First-principles data

Compound, System, Theory, Remark, "E_B(Al 2p3/2) (adsorbate-free surface E_vac = 0, calibrated to one experimental line) [eV]"
clean a-Al2O3 slab, "surface Al atom (bonded to 3 O, and to Cl of the adsorbate; 0.2 Å below the adsorbate-free surface's top heavy atom) beside reacted SiCl4 (split into Cl2Si (on O) and 2 × Cl (on Al)), 0.90 nm⁻² coverage", r²SCAN ΔSCF on r²SCAN+rVV10 geometries, "its lab check passed, but had no case like this; one small patch, and a learned potential made the glass; its calibration, in a metal, may not carry over; other products may be lower", 80.63